Calculated properties

| crystal | space group | method | remark | E_mix (ref. Ti₄Ru and Nb₄Ru, both R3̄m) [meV atom⁻¹] |
|---|---|---|---|---|
| RuNb₃Ti | R3m, no. 160 | WC | doubtful: it includes the strain energy of another functional's geometry | 23.28 |